RaMn₂Cm₂O₇ (I4/mmm, #139); r2SCAN+U; calculated band gap with spin-orbit coupling 0.00 eV
Fe4NiIr (P21/m); r2SCAN; calculated band gap with spin-orbit coupling 0.00 eV